First-principles data

Formula  System  Method  Remark  Stable charge with the Fermi level at the VBM of GaN [e]  Stable charge with the Fermi level at the CBM of GaN [e]
an N dangling bond (backed by three Ga) with added F near the interface of Si3N4 on the polar faces of GaN  1.0 Å into the GaN from interface 2, the N face, (000-1), of GaN against Si3N4  HISS  one site in one model; shallow levels aren't counted; a lower structure may be missing; the passivant doesn't stay bonded at the defect; the defect moves or rebonds away from this site; a nearby site is lower; a lower state of another sort isn't counted; its depth differs with its charge  0.00  -2